Computed values

Crystal & Symmetry & Theory & K$_{0}$ [GPa] \\
\hline
Ba$_{8}$Zr$_{3}$Ta$_{4}$O$_{24}$ & Cmmm, no. 65 & r2SCAN & 142 \\